We ran DFT (r2SCAN) on the Σ31 (51-60)[0001] symmetric tilt grain boundary in hcp Ru (remark: a lower structure may exist) and found that its closest Ru-Ru approach is 2.38 Å.